Computed values

r2SCAN run on S at the Σ13 symmetric tilt grain boundary of fcc Cu with boundary plane (320) and tilt axis [001], one segregated atom for every 0.69 nm² of boundary (remark: this method missed its lab check) finished: E_seg,min (from a bulk Cu substitutional site, negative if bound) = -0.88 eV